Computed values

ωB97M-V//ωB97X-D3(BJ) gives the gas-phase dissociation MgCl(OiPr)⁺ → MgCl⁺ + OiPr (remark: not checked against measurements) an energy change on dissociation at 0 K of 2.63 eV.

LAK predicts that interstitial O in a stack of orthorhombic Hf0.5Zr0.5O2 between W(001) electrodes (1.6 Å from the electrode's outer plane at interface 2, 7.5×10¹³ per cm²) (remark: one site in one model; not checked against measurements) has an E_f(E_F,electrode) relative to molecular O2 of -4.91 eV.

RPBE on rescaled rev-vdW-DF2 geometries predicts that outward diffusion of H at the Ni-terminated δ-Ni2Si(100) surface (axes b < a < c, 1.9 H atoms/nm², from its most stable site up to 2.15 Å deep to that on the surface) (remark: not checked against measurements) has an overall energy barrier without zero-point correction of 0.15 eV.

PBEsol on HSE06 geometries gives a vacancy of Si next to interstitial O in β-Si3N4 in P63/m (charge +3, spin 1/2, about C1 symmetry, nucleus: Si with 4 N at 1.71 to 1.89 Å, 2.91 Å from the atom with the most spin) a Voronoi spin population of the atom of 0.013 electrons.